DFT results

formula & system & method & remark & activation free energy at 25 °C (largest rise from the reactants or any earlier minimum) [kJ/mol] & log₁₀(k$_{TST}$/s⁻¹) per bond (25 °C, [preassociated etchant] = 1 M) \\
\hline
aqueous cleavage of the Si-H bond of Si(SiH3)3-H (a cluster model of silicon) by HF2⁻ with NH4⁺ & 3 additional explicit water molecules, 1 M preassociated etchant, associative pathway & r2SCAN-D4/SMD//B3LYP-D4 & this method missed its lab check & 82.9 & -1.7 \\